First-principles data

formula & case & theory & remark & Ir 4f7/2 BE (vs. E_F, one-point calibration to experiment) [eV] & iridium 4f7/2 core-electron binding energy shift (ΔCEBE) from the same level in the substrate [eV] & Ir 4f7/2 CLS in the initial-state approximation, relative to the substrate peak [eV] & screening component of the substrate-referenced iridium 4f7/2 binding-energy shift [eV] \\
\hline
clean Ir(111) surface & surface Ir atom (bonded to 9 Ir, and to Ti and I of the adsorbate; 0.1 Å above the adsorbate-free surface's top heavy atom; one of 3 alike) beside intact adsorbed TiI4, coverage 0.98 × 10¹⁴ cm⁻² & r²SCAN ΔSCF on r²SCAN+rVV10 geometries & its lab check passed, but had no case like this; partly dissociated, with a bond stretched by over 18%; at best metastable, as a reacted form is lower & 60.49 & -0.32 & -0.39 & 0.07 \\